Computed values

r²SCAN+U run on FeU3(PO4)6 (space group R3, no. 146) finished: μ_0M_s = 0.17 T
r²SCAN run on Mn2Ga2Si (space group P-3m1) finished: μ_0M_s = 0.77 T, P(EF) = -32 %
r²SCAN run on Gd2Ni2Cu (space group Immm, no. 71) finished: μ_0M_s = 1.93 T, P(EF) = 4 %
r²SCAN run on Ba2Pt2In (space group Immm, no. 71) finished: μ_0M_s = 0.034 T, P(EF) = -8 %
r²SCAN run on WFe14Si (space group Cmmm, no. 65) finished: μ_0M_s = 2.10 T, P(EF) = -30 %
r²SCAN+U run on RbCr(CO3)2 (space group R-3) finished: μ_0M_s = 0.27 T
r²SCAN+rVV10 run on CsAgCuCl4 (space group P21/m, no. 11) finished: μ_0M_s = 0.063 T, P(EF) = -99 %
r²SCAN+rVV10 run on Eu(NO3)3 (space group P21/c) finished: μ_0M_s = 0.42 T
r²SCAN+U run on Cs3MoF6 (space group Fm-3m, no. 225) finished: μ_0M_s = 0.15 T
r²SCAN run on CoPdSe4 (space group P21/c, no. 14) finished: μ_0M_s = 0.14 T, P(EF) = 29 %
r²SCAN run on GdClF2 (space group Cmcm, no. 63) finished: μ_0M_s = 1.24 T
r²SCAN run on Fe3Ir (space group Immm) finished: μ_0M_s = 2.18 T, P(EF) = -10 %
r²SCAN run on Hf2ZrCo3 (space group P4/mmm, no. 123) finished: μ_0M_s = 0.35 T, P(EF) = 60 %
r²SCAN+U run on Rb4Pu3O10 (space group P21/c) finished: μ_0M_s = 0.32 T
r²SCAN+rVV10 run on Tl2U3S8 (space group C2/m, no. 12) finished: μ_0M_s = 0.060 T, P(EF) = 100 %
r²SCAN run on MnAsSe (space group P21/c, no. 14) finished: μ_0M_s = 0.74 T, P(EF) = 100 %